compound	symmetry	system	method	remark	result
HgBiAsSe	R3m	on the lattice of HgInAsSe	HSE06	-	near-Fermi-level density of states (DOS, window half-width ≈ 0.2 eV) 0.095 states/eV per atom
Ge2Ni	Fm-3m	-	LDA	-	near-Fermi-level density of states (DOS, window half-width ≈ 0.2 eV) 0.357 states/eV per atom; mean Fermi velocity ⟨vF⟩ 8.102 10⁵ m/s; Hill-averaged shear modulus GH 36.28 GPa; Young's modulus E in the Hill approximation 99.82 GPa; elastic stiffness constant C11 178.9 GPa; elastic stiffness constant C12 111.2 GPa
Ga3PBi2	P4/mmm	-	PBEsol	-	near-Fermi-level density of states (DOS, window half-width ≈ 0.2 eV) 0.465 states/eV per atom
VMn2	Fd-3m	-	PBEsol	-	near-Fermi-level density of states (DOS, window half-width ≈ 0.2 eV) 1.752 states/eV per atom; Hill-averaged shear modulus GH 88.36 GPa; Young's modulus E in the Hill approximation 239.2 GPa; elastic stiffness constant C11 346.8 GPa; elastic stiffness constant C12 234.7 GPa; elastic stiffness constant C44 119.9 GPa
HfPd2Cu	P4/mmm	-	LDA	-	near-Fermi-level density of states (DOS, window half-width ≈ 0.2 eV) 0.319 states/eV per atom; mean Fermi velocity ⟨vF⟩ 6.133 10⁵ m/s
B4VW	Pmmm	uniaxially strained by +2% along [100]	r2SCAN	-	near-Fermi-level density of states (DOS, window half-width ≈ 0.2 eV) 0.414 states/eV per atom; E_strained − E_unstrained 5.541 meV per atom; stress along the uniaxial loading direction (positive for tension) 10.69 GPa
Sc4AuAg2Cd	R-3m	+3% uniaxial strain along [0001]	SCAN	-	near-Fermi-level density of states (DOS, window half-width ≈ 0.2 eV) 0.673 states/eV per atom
CoCuIrNi	P3m1	-	LDA	-	near-Fermi-level density of states (DOS, window half-width ≈ 0.2 eV) 1.190 states/eV per atom; mean Fermi velocity ⟨vF⟩ 2.484 10⁵ m/s; spin polarization near the Fermi level -27.40 %; maximum atom-resolved spin moment 1.611 μ_B
AuNi2Sn	Ama2	at p = 4 GPa	PBEsol	-	near-Fermi-level density of states (DOS, window half-width ≈ 0.2 eV) 0.637 states/eV per atom
MgRh2Ta	P4/mmm	-	PBEsol+SOC	doubtful: it relaxed to a cell whose proportions differ from the given one's by over 8%	near-Fermi-level density of states (DOS, window half-width ≈ 0.2 eV) 0.800 states/eV per atom; mean Fermi velocity ⟨vF⟩ 3.141 10⁵ m/s; elastic stiffness constant C11 151.3 GPa; elastic stiffness constant C12 174.7 GPa; elastic stiffness constant C13 132.2 GPa; elastic stiffness constant C33 178.9 GPa
Ag2La3NiSn3	P-62m	-	LDA (VWN)	-	near-Fermi-level density of states (DOS, window half-width ≈ 0.2 eV) 0.731 states/eV per atom
MoRu8	I4/mmm	-	rev-vdW-DF2	-	near-Fermi-level density of states (DOS, window half-width ≈ 0.2 eV) 1.099 states/eV per atom
Ag4CuZn4	I4/mmm	keeping the AuAg4Zn4 lattice	LDA	-	near-Fermi-level density of states (DOS, window half-width ≈ 0.2 eV) 0.304 states/eV per atom
Bi2La	Cmmm	-	vdW-DF2	-	near-Fermi-level density of states (DOS, window half-width ≈ 0.2 eV) 0.527 states/eV per atom
CGeRu2Tb	Cmcm	-	PBEsol	-	near-Fermi-level density of states (DOS, window half-width ≈ 0.2 eV) 1.909 states/eV per atom; spin polarization near the Fermi level -73.44 %; maximum atom-resolved spin moment 5.875 μ_B
CuPdV2	P4/mmm	shear strain of +3% between the [001] and [110] directions	HSE06	-	near-Fermi-level density of states (DOS, window half-width ≈ 0.2 eV) 0.599 states/eV per atom; mean Fermi velocity ⟨vF⟩ 4.240 10⁵ m/s; E_strained − E_unstrained 4.218 meV per atom; σ_shear 3.413 GPa
AsSc2Te	P63/mmc	-	HSE06	-	near-Fermi-level density of states (DOS, window half-width ≈ 0.2 eV) 0.433 states/eV per atom
NbRh2Co	Ama2	-	HSE12	-	near-Fermi-level density of states (DOS, window half-width ≈ 0.2 eV) 0.425 states/eV per atom
ordered Mo0.5W0.5C	P-6m2	keeping the NbMoC2 lattice	LDA	-	near-Fermi-level density of states (DOS, window half-width ≈ 0.2 eV) 0.202 states/eV per atom; mean Fermi velocity ⟨vF⟩ 5.022 10⁵ m/s
NbPbPt	P-62m	-	r2SCAN	-	near-Fermi-level density of states (DOS, window half-width ≈ 0.2 eV) 0.999 states/eV per atom
MnRhNiAl	Pmmm	-	HISS	doubtful: it relaxed to a cell whose proportions differ from the given one's by over 8%	near-Fermi-level density of states (DOS, window half-width ≈ 0.2 eV) 0.201 states/eV per atom; spin polarization near the Fermi level 47.92 %; maximum atom-resolved spin moment 4.207 μ_B
kotulskite (PdTe)	P63/mmc	+0.75% shear strain between [1-100] and [0001]	WC	-	near-Fermi-level density of states (DOS, window half-width ≈ 0.2 eV) 0.492 states/eV per atom; mean Fermi velocity ⟨vF⟩ 5.840 10⁵ m/s
Al2Ga3PSb4	R3m	-	r2SCAN	-	near-Fermi-level density of states (DOS, window half-width ≈ 0.2 eV) 0.034 states/eV per atom
Al4Co3Ir	P4/mmm	-	vdW-DF3-opt1	-	near-Fermi-level density of states (DOS, window half-width ≈ 0.2 eV) 0.470 states/eV per atom